Task: estimate the r²SCAN result for HfSiO4 (1 0 1) [I4_1/amd] (Hf-terminated, with 2 O beneath).
Answer: γ_surf 1.76 J m-2

Q: What does r2SCAN+rVV10 give for the (101) surface of VTe4 [P4/mcc] (ending in Te over Te and V)?
A: The γ_surf is 0.37 J m-2.

Q: What does r²SCAN give for intermetallic Sr2PdCuGa4 (0 1 0) [Amm2] (Sr2PdCuGa4-terminated, with Sr2PdCuGa4 beneath)?
A: The γ_surf is 1.10 J m-2.

Q: What does r²SCAN give for rock salt CrN (1 1 1) [Fm-3m] (terminated by a half-occupied layer of N, with Cr beneath)?
A: The γ_surf is 3.48 J m-2.

Q: What does r2SCAN+U give for the (1 1 0) surface plane of barium nickel oxide (Ba2Ni3O8) [C2/m] (O-terminated, with O and Ba beneath)?
A: The γ_surf is 0.65 J m-2.

Q: What does r²SCAN give for the (110) surface of Cu5As2 [Ibam] (ending in Cu over As)?
A: The γ_surf is 0.74 J m-2.

Task: estimate the r2SCAN+rVV10 result for the (10-14) surface plane of potassium praseodymium sulfide (KPrS2) [R-3m] (S-terminated, with KPr beneath).
Answer: γ_surf 0.53 J m-2

Q: What does r²SCAN give for the (0 1 0) surface plane of zirconium chromium silicide (Zr2Cr4Si5) [Ibam] (Si-terminated, with Cr beneath)?
A: The γ_surf is 1.87 J m-2.